Relaxed structures from a DFT study of Sr on La's site in LaAlO3 (R-3c)

They can include metastable forms and reference structures, such as a clean host or a free molecule. Learned potentials proposed many of the starting structures, and made any amorphous part.

A periodic cell (Al32La31O96Sr, charge -1), relaxed in DD-r2SCAN (22.6% exact exchange):
160
Lattice="0 0 -13.0462 0 -12.3347 4.3487 -10.6821 6.1673 4.3487" pbc="T T T"
O -1.386 -0.64 -11.928
O -1.257 -7.06 -9.779
O -0.146 -4.623 -9.786
O -3.931 -2.436 -9.773
O -1.263 -2.186 -9.777
O -2.815 0 -9.777
La -0.005 -0.002 -9.791
O -6.602 2.188 -9.777
Al 0 -3.084 -8.699
Al -2.671 1.542 -8.699
O -1.413 -8.611 -7.609
O -2.525 -6.172 -7.603
La -0.002 -6.165 -7.61
O -4.083 -3.986 -7.609
O -1.409 -3.732 -7.612
La -8.01 -1.542 -7.61
O -5.2 -1.543 -7.608
La -2.671 -1.542 -7.61
O -6.756 0.644 -7.603
O -1.409 0.647 -7.609
O -4.083 0.901 -7.612
O -7.867 3.084 -7.609
La -5.343 3.086 -7.61
O -9.414 5.277 -7.602
Al -0.004 -9.252 -6.524
Al -2.671 -4.626 -6.521
Al -5.342 0 -6.521
Al 0 0 -6.521
Al -8.012 4.627 -6.522
O -1.262 -10.149 -5.434
O -3.932 -9.894 -5.437
O -5.484 -7.708 -5.437
La -2.673 -7.709 -5.435
O -0.152 -7.708 -5.437
O -9.268 -5.511 -5.428
O -3.932 -5.522 -5.432
O -6.602 -5.269 -5.441
O -1.262 -5.267 -5.436
O -8.156 -3.078 -5.44
La -5.337 -3.081 -5.428
O -2.815 -3.081 -5.445
La -0.005 -3.081 -5.428
O -6.601 -0.897 -5.432
O -1.263 -0.896 -5.442
O -9.269 -0.637 -5.437
O -3.932 -0.645 -5.445
La -8.011 1.544 -5.435
O -5.487 1.543 -5.436
La -2.671 1.537 -5.428
O -9.272 3.729 -5.433
Al -5.343 -6.167 -4.349
Al -0.004 -6.166 -4.347
Al -8.009 -1.539 -4.347
Al -2.671 -1.542 -4.338
Al -5.341 3.084 -4.349
La -0.002 -9.253 -3.261
O -2.525 -9.248 -3.265
O -4.083 -7.065 -3.259
O -6.751 -6.814 -3.264
O -1.413 -6.809 -3.263
O -10.534 -4.622 -3.261
La -8.012 -4.626 -3.261
O -5.208 -4.629 -3.266
O -6.757 -2.441 -3.258
O -1.386 -2.445 -3.293
O -9.425 -2.182 -3.264
O -4.097 -2.205 -3.296
O -7.863 0 -3.259
O -2.534 0.023 -3.293
O -9.42 2.182 -3.265
O -4.078 2.197 -3.267
O -6.751 2.44 -3.263
O -10.533 4.625 -3.26
La -8.01 4.626 -3.261
La -2.674 -4.602 -3.244
La -5.32 -0.01 -3.244
La -0.02 -0.014 -3.244
Al -2.67 -7.708 -2.175
Al -5.331 -3.081 -2.17
Al -0.008 -3.076 -2.17
Al -8.011 1.54 -2.175
Al -2.674 1.531 -2.17
O -0.146 -10.793 -1.087
O -3.932 -8.606 -1.089
O -6.603 -8.354 -1.088
O -1.258 -8.356 -1.091
O -8.157 -6.167 -1.083
La -5.333 -6.153 -1.087
O -2.808 -6.175 -1.083
La -0.003 -6.163 -1.087
O -6.614 -3.978 -1.089
O -1.253 -3.994 -1.084
O -3.963 -3.781 -1.088
O -9.278 -3.725 -1.085
La -8.007 -1.542 -1.087
O -5.503 -1.541 -1.088
Sr -2.671 -1.542 -1.087
O -0.084 -1.541 -1.088
O -9.277 0.644 -1.087
O -3.963 0.699 -1.084
O -6.614 0.897 -1.083
O -8.157 3.085 -1.093
La -5.333 3.07 -1.087
Al 0 -9.255 0.002
Al -8.011 -4.624 0.001
Al -2.674 -4.615 -0.003
Al -5.331 -0.002 -0.003
Al -0.008 -0.008 -0.003
Al -8.012 4.625 0
O -1.409 -9.891 1.087
O -5.198 -7.71 1.089
La -2.672 -7.709 1.088
O -6.75 -5.525 1.088
O -1.409 -5.529 1.087
O -9.42 -5.267 1.09
O -4.078 -5.282 1.092
O -7.863 -3.085 1.089
La -5.32 -3.074 1.071
O -2.534 -3.108 1.122
La -0.02 -3.07 1.071
O -9.425 -0.903 1.089
O -4.097 -0.88 1.122
O -6.757 -0.644 1.083
O -10.534 1.537 1.091
La -8.012 1.542 1.088
O -5.208 1.544 1.096
La -2.674 1.518 1.071
O -6.751 3.728 1.089
O -9.414 3.972 1.078
Al -5.341 -6.168 2.176
Al 0 -6.163 2.174
Al -8.009 -1.544 2.174
Al -2.671 -1.542 2.165
Al -5.343 3.084 2.176
O -1.253 -11.422 3.261
La -0.003 -9.255 3.262
O -2.808 -9.241 3.256
O -6.603 -7.062 3.265
O -9.272 -6.81 3.261
O -3.932 -6.81 3.266
La -8.011 -4.627 3.262
O -5.487 -4.625 3.26
La -2.671 -4.62 3.255
O -9.269 -2.444 3.265
O -6.601 -2.185 3.26
O -8.156 -0.004 3.264
La -5.337 -0.002 3.255
O -9.269 2.43 3.256
La -8.028 4.626 3.262
Al -5.342 -3.084 4.347
Al -2.67 -7.71 4.35
Al -8.014 1.542 4.35
O -4.083 -8.355 5.433
O -7.867 -6.17 5.439
La -5.343 -6.169 5.436
O -9.424 -3.986 5.438
O -6.756 -3.729 5.428
O -10.532 -1.543 5.438
O -9.424 0.901 5.434
Al -8.014 -4.625 6.523

A periodic cell (Al32La31O96Sr, charge -1), relaxed in r2SCAN:
160
Lattice="0 0 -13.1111 0 -12.3986 4.3704 -10.7375 6.1993 4.3704" pbc="T T T"
O -1.4 -0.632 -11.987
O -1.258 -7.108 -9.828
O -0.161 -4.647 -9.836
O -3.946 -2.46 -9.822
O -1.264 -2.186 -9.824
O -2.843 0 -9.826
La -0.005 -0.002 -9.84
O -6.63 2.188 -9.826
Al 0 -3.1 -8.742
Al -2.685 1.55 -8.742
O -1.426 -8.667 -7.648
O -2.524 -6.204 -7.64
La -0.002 -6.197 -7.648
O -4.11 -4.018 -7.647
O -1.422 -3.74 -7.65
O -5.214 -1.551 -7.646
La -8.051 -1.55 -7.648
La -2.685 -1.55 -7.648
O -6.797 0.636 -7.642
O -1.422 0.638 -7.647
O -4.111 0.917 -7.65
O -7.894 3.1 -7.647
O -9.469 5.293 -7.64
Al -0.004 -9.3 -6.556
Al -2.685 -4.65 -6.553
Al -5.37 0.001 -6.553
Al 0 0 -6.553
O -1.263 -10.213 -5.462
O -3.946 -9.933 -5.463
O -5.526 -7.748 -5.464
La -2.687 -7.749 -5.462
O -0.166 -7.748 -5.464
O -9.311 -5.55 -5.455
O -3.946 -5.562 -5.46
O -6.63 -5.285 -5.468
O -1.263 -5.283 -5.462
O -8.211 -3.093 -5.467
La -5.365 -3.097 -5.455
O -2.843 -3.097 -5.473
La -0.005 -3.097 -5.455
O -6.629 -0.912 -5.459
O -1.263 -0.912 -5.469
O -9.312 -0.629 -5.463
O -3.946 -0.637 -5.471
La -2.685 1.545 -5.455
La -8.053 1.552 -5.462
O -5.529 1.552 -5.464
O -9.314 3.737 -5.461
Al -5.371 -6.199 -4.371
Al -0.004 -6.198 -4.368
Al -8.051 -1.547 -4.368
Al -2.685 -1.55 -4.36
La -5.371 -9.297 -3.277
O -2.524 -9.296 -3.281
La -0.002 -9.301 -3.277
O -4.109 -7.113 -3.276
O -6.792 -6.838 -3.279
O -1.427 -6.833 -3.279
O -5.222 -4.653 -3.283
O -10.575 -4.646 -3.278
La -8.054 -4.65 -3.277
La -2.688 -4.626 -3.261
O -6.798 -2.465 -3.275
O -1.4 -2.469 -3.31
O -9.48 -2.182 -3.279
O -4.124 -2.205 -3.312
O -7.89 -0.001 -3.275
La -5.348 -0.009 -3.261
O -2.533 0.022 -3.308
La -0.019 -0.014 -3.261
O -9.474 2.182 -3.282
O -4.105 2.196 -3.284
O -6.791 2.463 -3.279
O -10.574 4.648 -3.276
Al -8.053 -7.748 -2.183
Al -2.684 -7.748 -2.185
Al -5.359 -3.097 -2.181
Al -0.008 -3.091 -2.181
Al -8.053 1.549 -2.185
Al -2.688 1.54 -2.181
O -0.161 -10.849 -1.093
O -3.947 -8.661 -1.095
O -6.632 -8.386 -1.092
O -1.258 -8.388 -1.095
O -8.213 -6.198 -1.089
La -5.36 -6.184 -1.092
O -2.836 -6.207 -1.088
La -0.003 -6.195 -1.092
O -6.643 -4.01 -1.095
O -1.255 -4.024 -1.09
O -3.978 -3.789 -1.092
O -9.32 -3.733 -1.089
La -8.049 -1.55 -1.092
O -5.543 -1.549 -1.094
Sr -2.685 -1.55 -1.092
O -0.097 -1.549 -1.094
O -9.32 0.636 -1.093
O -3.978 0.692 -1.09
O -6.643 0.913 -1.087
O -8.213 3.101 -1.099
La -5.36 3.085 -1.092
Al -5.369 -9.298 -0.001
Al 0.001 -9.303 0.002
Al -8.053 -4.648 0.001
Al -2.688 -4.639 -0.003
Al -5.359 -0.002 -0.003
Al -0.008 -0.008 -0.003
Al -8.053 4.648 -0.001
O -1.422 -9.931 1.093
O -5.211 -7.75 1.095
La -8.051 -7.749 1.093
La -2.686 -7.749 1.093
O -6.791 -5.565 1.093
O -1.422 -5.569 1.091
O -9.474 -5.283 1.097
O -4.105 -5.298 1.099
O -7.89 -3.101 1.095
La -5.348 -3.09 1.077
O -2.533 -3.123 1.127
La -0.019 -3.086 1.077
O -9.48 -0.92 1.093
O -4.124 -0.897 1.126
O -6.798 -0.636 1.089
O -10.575 1.544 1.097
La -2.688 1.527 1.077
La -8.054 1.55 1.093
O -5.222 1.551 1.102
O -6.792 3.736 1.093
O -9.469 4.004 1.084
Al -5.369 -6.2 2.187
Al 0.001 -6.195 2.184
Al -8.051 -1.553 2.184
Al -2.685 -1.55 2.176
Al -5.371 3.1 2.187
O -1.255 -11.472 3.278
O -2.836 -9.288 3.271
La -0.003 -9.303 3.278
O -6.632 -7.11 3.28
O -9.314 -6.834 3.278
O -3.947 -6.835 3.283
La -8.053 -4.651 3.278
O -5.529 -4.649 3.276
La -2.685 -4.644 3.271
O -9.312 -2.468 3.28
O -6.629 -2.185 3.277
O -8.211 -0.004 3.279
La -5.365 -0.002 3.271
O -9.311 2.453 3.273
La -8.071 4.65 3.278
Al -2.684 -7.75 4.372
Al -5.37 -3.1 4.369
Al -8.055 1.55 4.372
O -4.11 -8.387 5.461
O -7.894 -6.202 5.466
La -5.371 -6.202 5.463
O -9.479 -4.018 5.464
O -6.797 -3.738 5.456
O -10.573 -1.551 5.465
O -9.479 0.917 5.461
Al -8.055 -4.649 6.555

A periodic cell (Al32La31O96Sr, charge +1, net moment 2 μB), relaxed in HSEsol:
160
Lattice="0 0 -12.9794 0 -12.2856 4.3265 -10.6397 6.1428 4.3265" pbc="T T T"
O -0.134 -4.598 -9.757
O -1.245 -2.189 -9.791
O -2.75 0.013 -9.793
O -1.239 -7.024 -9.708
La -2.664 -4.612 -9.728
O -3.896 -2.424 -9.711
La 0.001 -0.002 -9.73
O -6.551 2.187 -9.699
Al -0.001 -3.077 -8.663
Al -7.975 1.535 -8.652
O -1.427 -8.602 -7.569
O -4.08 -3.993 -7.573
O -1.421 -3.715 -7.608
O -5.178 -1.552 -7.558
La -7.978 -1.535 -7.57
La -2.664 -1.531 -7.579
O -6.743 0.622 -7.558
O -1.423 0.626 -7.572
O -4.081 0.88 -7.625
La -10.626 3.06 -7.556
O -7.837 3.062 -7.557
La -5.313 3.061 -7.57
O -9.39 5.232 -7.571
O -2.518 -6.159 -7.549
Al -0.004 -9.212 -6.492
Al -7.978 -4.605 -6.489
Al -2.66 -4.605 -6.499
Al -10.636 0 -6.49
Al -5.32 -0.002 -6.497
Al -7.981 4.604 -6.488
O -1.229 -10.098 -5.381
O -3.89 -9.842 -5.431
La -7.934 -7.689 -5.392
O -5.449 -7.663 -5.427
La -2.654 -7.685 -5.416
O -0.147 -7.664 -5.43
O -9.218 -5.521 -5.394
O -3.893 -5.485 -5.371
O -6.548 -5.213 -5.376
O -1.237 -5.218 -5.419
O -8.136 -3.069 -5.422
La -5.308 -3.052 -5.427
O -2.8 -3.051 -5.448
La -0.017 -3.059 -5.428
O -6.556 -0.898 -5.386
O -1.242 -0.884 -5.398
O -9.216 -0.625 -5.421
O -3.897 -0.619 -5.438
La -7.973 1.532 -5.405
O -5.457 1.549 -5.427
La -2.67 1.542 -5.415
O -9.223 3.713 -5.39
Al -2.65 -10.747 -4.342
Al -5.302 -6.152 -4.318
Al -10.624 -6.103 -4.322
Al -7.983 -1.537 -4.329
Al -2.664 -1.531 -4.328
Al -5.323 3.073 -4.322
La -0.003 -9.215 -3.252
O -6.725 -6.786 -3.256
O -1.418 -6.778 -3.277
La -2.625 -4.596 -3.291
O -1.403 -2.464 -3.277
O -9.408 -2.178 -3.272
O -4.108 -2.186 -3.309
O -2.525 0.018 -3.27
O -2.521 -9.223 -3.232
O -4.076 -7.059 -3.242
O -10.497 -4.622 -3.223
La -7.985 -4.612 -3.233
O -5.14 -4.619 -3.174
O -6.754 -2.459 -3.238
La -10.638 -0.002 -3.247
O -7.833 -0.011 -3.237
La -5.306 0.007 -3.248
O -9.4 2.166 -3.233
O -4.079 2.174 -3.249
O -6.746 2.435 -3.248
O -10.51 4.6 -3.248
La -7.987 4.605 -3.239
Al -0.008 -12.279 -2.173
Al -2.662 -7.669 -2.175
Al -0.016 -3.11 -2.181
Al -5.347 -3.041 -2.185
Al -7.987 1.528 -2.158
Al -2.665 1.537 -2.168
O -0.149 -10.729 -1.104
O -3.905 -8.547 -1.059
O -6.57 -8.312 -1.081
O -1.247 -8.277 -1.09
La -5.345 -6.173 -1.06
O -8.122 -6.135 -1.095
O -2.808 -6.094 -1.12
O -6.557 -3.962 -1.056
O -3.92 -3.755 -1.118
O -9.218 -3.694 -1.091
La -7.986 -1.533 -1.08
O -5.44 -1.546 -1.09
Sr -2.69 -1.487 -1.133
O -0.089 -1.512 -1.121
O -9.22 0.631 -1.067
O -3.929 0.708 -1.06
O -6.571 0.894 -1.09
La -5.312 3.058 -1.084
O -1.222 -3.95 -1.047
O -8.158 3.078 -1.049
Al -0.003 -9.201 -0.004
Al -7.981 -4.607 0.002
Al -2.636 -4.627 0.012
Al -10.634 -0.002 -0.009
Al -5.307 -0.004 -0.004
La -0.043 -12.238 1.043
O -1.42 -9.852 1.048
O -4.084 -5.262 1.049
O -6.744 -0.656 1.047
O -1.378 -0.702 0.998
O -5.182 -7.691 1.101
La -2.67 -7.69 1.089
O -6.745 -5.525 1.09
O -1.417 -5.515 1.09
O -9.404 -5.256 1.056
O -7.843 -3.089 1.104
La -5.337 -3.068 1.103
O -2.587 -3.098 1.061
O -9.401 -0.915 1.087
O -4.097 -0.886 1.12
O -10.48 1.527 1.085
La -7.959 1.519 1.081
O -5.2 1.526 1.1
La -2.675 1.527 1.052
O -6.752 3.698 1.104
O -9.422 4.021 1.133
Al -2.673 -1.545 2.128
Al -5.323 -6.145 2.164
Al -7.98 -1.538 2.161
Al -5.316 3.069 2.161
O -1.225 -11.352 3.228
O -2.797 -9.185 3.21
La -0.005 -9.194 3.238
O -9.23 -6.768 3.25
O -3.903 -6.758 3.243
La -7.981 -4.6 3.246
O -5.47 -4.594 3.224
O -6.558 -2.162 3.23
La -10.618 -0.007 3.243
O -8.113 0.013 3.224
La -5.311 0.001 3.235
O -9.217 2.452 3.235
O -6.564 -7.04 3.268
O -9.222 -2.418 3.27
Al -7.97 -7.659 4.339
Al -2.66 -7.678 4.325
Al -5.321 -3.072 4.325
O -4.085 -8.331 5.373
O -7.811 -6.145 5.432
La -5.312 -6.145 5.403
O -9.401 -3.985 5.409
O -6.739 -3.713 5.389
O -10.497 -1.542 5.423
O -9.399 0.891 5.38

A periodic cell (Al32La31O96Sr, net moment 1 μB), relaxed in HSEsol:
160
Lattice="0 0 -12.9794 0 -12.2856 4.3265 -10.6397 6.1428 4.3265" pbc="T T T"
O -1.405 -0.613 -11.884
O -1.246 -2.219 -9.807
O -1.229 -7.057 -9.718
La -2.66 -4.613 -9.726
O -0.138 -4.629 -9.714
O -3.892 -2.46 -9.725
O -2.792 -0.022 -9.704
La -0.007 -0.006 -9.746
O -6.546 2.157 -9.71
Al -0.002 -3.08 -8.666
Al -2.659 1.536 -8.656
O -2.519 -6.132 -7.585
O -1.428 -3.692 -7.594
La -7.98 -1.535 -7.568
O -5.178 -1.525 -7.591
La -2.658 -1.53 -7.573
O -4.094 0.922 -7.592
O -7.844 3.09 -7.595
La -5.323 3.068 -7.575
O -1.432 -8.575 -7.539
O -4.088 -3.97 -7.542
O -6.755 0.644 -7.531
O -1.431 0.65 -7.537
O -9.399 5.262 -7.534
Al -0.003 -9.215 -6.492
Al -7.977 -4.599 -6.482
Al -2.656 -4.605 -6.494
Al -10.636 0.002 -6.49
Al -5.318 0.002 -6.491
Al -7.984 4.606 -6.49
O -3.884 -0.643 -5.457
O -1.23 -10.134 -5.395
O -3.888 -9.858 -5.446
O -5.459 -7.684 -5.396
La -2.656 -7.687 -5.413
O -0.144 -7.692 -5.391
O -9.2 -5.512 -5.385
O -3.885 -5.516 -5.38
O -6.532 -5.22 -5.4
O -1.229 -5.244 -5.44
O -8.124 -3.075 -5.395
La -5.302 -3.053 -5.418
O -2.795 -3.08 -5.403
O -6.544 -0.919 -5.392
O -1.228 -0.915 -5.406
O -9.204 -0.637 -5.445
La -7.977 1.534 -5.409
O -5.456 1.522 -5.389
La -2.658 1.535 -5.406
O -9.218 3.688 -5.402
Al -5.306 -6.154 -4.318
Al -7.978 -1.534 -4.329
Al -2.656 -1.53 -4.322
Al -5.32 3.067 -4.326
O -2.516 -9.198 -3.266
O -1.427 -6.757 -3.262
O -10.494 -4.59 -3.266
La -2.606 -4.587 -3.278
O -1.399 -2.434 -3.252
O -4.107 -2.162 -3.293
O -9.41 -2.149 -3.259
O -7.833 0.009 -3.266
O -2.521 0.039 -3.299
O -6.743 2.447 -3.257
O -10.513 4.623 -3.285
La -0.004 -9.218 -3.247
O -4.089 -7.048 -3.218
O -6.738 -6.755 -3.248
La -8.001 -4.613 -3.243
O -5.129 -4.6 -3.199
O -6.755 -2.441 -3.216
La -10.638 0.002 -3.249
La -5.298 0.008 -3.238
La -0.014 -0.006 -3.236
O -9.404 2.182 -3.218
O -4.08 2.194 -3.223
La -7.986 4.602 -3.241
Al -0.003 -12.282 -2.167
Al -2.664 -7.674 -2.17
Al 0 -3.063 -2.165
Al -5.34 -3.039 -2.177
Al -7.977 1.529 -2.167
Al -2.66 1.531 -2.163
O -0.142 -10.757 -1.066
O -3.898 -8.583 -1.069
O -6.56 -8.332 -1.111
O -1.239 -8.306 -1.109
O -8.118 -6.159 -1.058
La -5.346 -6.172 -1.065
O -2.819 -6.136 -1.078
O -6.548 -3.988 -1.063
O -1.22 -4.009 -1.07
O -3.909 -3.764 -1.126
O -9.211 -3.714 -1.113
O -5.448 -1.568 -1.053
La -7.983 -1.535 -1.077
Sr -2.628 -1.487 -1.107
O -0.073 -1.55 -1.064
O -9.214 0.614 -1.075
O -3.923 0.679 -1.07
O -6.56 0.87 -1.115
La -10.631 3.079 -1.081
O -8.112 3.053 -1.066
La -5.312 3.052 -1.079
Al 0 -9.212 0.002
Al -7.982 -4.608 0.002
Al -2.637 -4.634 0.008
Al -10.635 -0.002 -0.004
Al -5.305 -0.004 -0.002
Al -0.005 -0.005 -0.006
Al -7.973 4.604 0.002
O -2.582 -3.068 1.021
O -1.424 -9.824 1.069
O -5.186 -7.669 1.066
La -2.668 -7.693 1.092
O -6.752 -5.506 1.116
O -1.431 -5.5 1.119
O -9.41 -5.225 1.069
O -4.092 -5.234 1.064
O -7.842 -3.064 1.069
La -5.332 -3.064 1.104
La -0.004 -3.052 1.052
O -9.407 -0.897 1.111
O -4.106 -0.866 1.15
O -6.75 -0.629 1.061
O -10.494 1.546 1.058
La -7.975 1.536 1.079
La -2.665 1.521 1.064
O -5.197 1.551 1.069
O -6.748 3.713 1.117
O -9.397 3.986 1.058
Al -2.672 -1.525 2.142
Al -5.322 -6.146 2.167
Al -7.979 -1.538 2.163
Al -5.32 3.072 2.163
O -1.222 -11.382 3.209
La 0.001 -9.216 3.244
O -9.209 -6.79 3.208
O -3.892 -6.783 3.217
La -7.983 -4.611 3.25
O -6.55 -2.184 3.211
La -10.62 -0.003 3.239
La -5.316 0.002 3.241
O -9.202 2.417 3.2
La -7.992 4.603 3.241
O -2.792 -9.214 3.253
O -6.551 -7.06 3.265
O -5.466 -4.621 3.263
O -9.214 -2.451 3.259
O -8.113 -0.017 3.263
Al -2.658 -7.681 4.327
Al -5.319 -3.074 4.327
Al -7.979 1.536 4.326
O -4.089 -8.299 5.39
O -7.824 -6.13 5.406
La -5.319 -6.146 5.408
O -9.406 -3.969 5.437
O -6.745 -3.691 5.398
O -10.493 -1.519 5.39
O -9.414 0.926 5.387

A periodic cell (Al32La31O96Sr, charge -1), relaxed in HSEsol:
160
Lattice="0 0 -12.9794 0 -12.2856 4.3265 -10.6397 6.1428 4.3265" pbc="T T T"
O -1.391 -0.618 -11.864
O -1.241 -7.051 -9.729
O -0.168 -4.605 -9.736
O -3.905 -2.446 -9.723
O -1.247 -2.159 -9.726
O -2.825 -0.001 -9.726
La -0.005 -0.002 -9.741
O -6.565 2.159 -9.727
Al 0 -3.071 -8.654
Al -2.661 1.536 -8.654
O -1.419 -8.596 -7.57
O -2.492 -6.147 -7.564
La -0.002 -6.14 -7.571
O -4.078 -3.989 -7.569
O -1.414 -3.698 -7.573
La -7.978 -1.536 -7.571
O -5.158 -1.536 -7.57
La -2.661 -1.536 -7.571
O -6.74 0.623 -7.564
O -1.414 0.626 -7.569
O -4.078 0.917 -7.573
O -7.814 3.073 -7.571
O -9.387 5.238 -7.562
Al -0.004 -9.215 -6.491
Al -2.661 -4.607 -6.487
Al -5.321 0 -6.487
Al 0 0 -6.488
O -1.246 -10.128 -5.406
O -3.905 -9.836 -5.41
O -5.485 -7.678 -5.408
La -2.662 -7.678 -5.408
O -0.174 -7.678 -5.408
O -9.221 -5.508 -5.4
O -3.905 -5.52 -5.405
O -6.565 -5.23 -5.414
O -1.246 -5.228 -5.408
O -8.145 -3.066 -5.411
La -5.316 -3.069 -5.401
O -2.825 -3.069 -5.417
La -0.005 -3.069 -5.4
O -6.563 -0.913 -5.404
O -1.247 -0.912 -5.415
O -9.222 -0.616 -5.409
O -3.905 -0.624 -5.418
La -7.979 1.538 -5.408
O -5.487 1.537 -5.408
La -2.66 1.531 -5.4
O -9.224 3.694 -5.406
Al -5.322 -6.143 -4.327
Al -0.004 -6.142 -4.325
Al -7.978 -1.533 -4.325
Al -2.66 -1.536 -4.317
O -5.166 -4.61 -3.251
O -1.391 -2.454 -3.278
O -4.093 -2.178 -3.281
O -2.502 0.024 -3.278
O -4.072 2.17 -3.25
La -5.322 -9.212 -3.244
O -2.492 -9.21 -3.249
La -0.002 -9.217 -3.244
O -4.077 -7.056 -3.242
O -6.735 -6.767 -3.247
O -1.419 -6.761 -3.246
O -10.47 -4.603 -3.246
La -7.98 -4.608 -3.244
La -2.664 -4.584 -3.228
O -6.741 -2.45 -3.241
O -9.399 -2.153 -3.247
O -7.809 0 -3.243
La -5.299 -0.009 -3.228
La -0.019 -0.014 -3.228
O -9.393 2.154 -3.248
O -6.734 2.45 -3.246
O -10.469 4.607 -3.244
Al -7.98 -7.677 -2.161
Al -2.659 -7.677 -2.163
Al -5.31 -3.069 -2.159
Al -0.007 -3.064 -2.159
Al -7.98 1.534 -2.164
Al -2.664 1.526 -2.159
O -0.168 -10.751 -1.081
O -3.905 -8.591 -1.084
O -6.566 -8.302 -1.083
O -1.241 -8.305 -1.086
O -2.819 -6.152 -1.076
O -8.147 -6.143 -1.077
La -5.311 -6.127 -1.081
La -0.002 -6.139 -1.081
O -6.577 -3.982 -1.085
O -1.238 -3.997 -1.079
O -9.23 -3.692 -1.079
O -3.937 -3.749 -1.083
La -7.976 -1.536 -1.081
O -5.502 -1.535 -1.082
Sr -2.66 -1.536 -1.081
O -0.102 -1.535 -1.082
O -9.23 0.622 -1.082
O -3.937 0.679 -1.079
O -6.577 0.912 -1.077
O -8.146 3.073 -1.087
La -5.311 3.056 -1.081
Al -5.32 -9.213 -0.001
Al 0 -9.218 0.002
Al -7.98 -4.605 0.001
Al -2.664 -4.597 -0.003
Al -5.31 -0.002 -0.003
Al -0.007 -0.007 -0.003
Al -7.98 4.606 -0.001
O -1.414 -9.832 1.082
La -7.978 -7.678 1.082
O -5.155 -7.679 1.083
La -2.661 -7.678 1.082
O -6.734 -5.522 1.083
O -1.414 -5.526 1.082
O -9.393 -5.227 1.086
O -4.072 -5.242 1.087
O -7.809 -3.072 1.083
La -5.299 -3.062 1.066
O -2.502 -3.096 1.117
La -0.019 -3.057 1.066
O -9.399 -0.919 1.084
O -4.093 -0.894 1.118
O -6.741 -0.622 1.078
O -10.47 1.531 1.085
La -7.98 1.536 1.082
O -5.166 1.538 1.09
La -2.664 1.513 1.066
O -6.735 3.695 1.084
O -9.387 3.975 1.073
Al -5.32 -6.144 2.165
Al 0 -6.139 2.162
Al -7.978 -1.538 2.162
Al -2.66 -1.536 2.155
Al -5.322 3.071 2.165
O -1.238 -11.359 3.244
O -2.819 -9.204 3.239
La -0.002 -9.217 3.245
O -6.566 -7.054 3.248
O -9.224 -6.765 3.244
O -3.906 -6.765 3.249
La -7.979 -4.609 3.245
O -5.487 -4.607 3.244
La -2.66 -4.602 3.238
O -9.221 -2.454 3.248
O -6.563 -2.158 3.243
O -8.145 -0.005 3.248
La -5.316 -0.002 3.238
O -9.221 2.438 3.238
La -7.998 4.607 3.245
Al -2.659 -7.68 4.328
Al -5.321 -3.072 4.325
Al -7.982 1.536 4.328
O -4.077 -8.302 5.405
O -7.814 -6.145 5.41
La -5.322 -6.145 5.409
O -9.398 -3.99 5.41
O -6.74 -3.695 5.401
O -10.468 -1.536 5.409
O -9.398 0.918 5.406
Al -7.982 -4.607 6.489
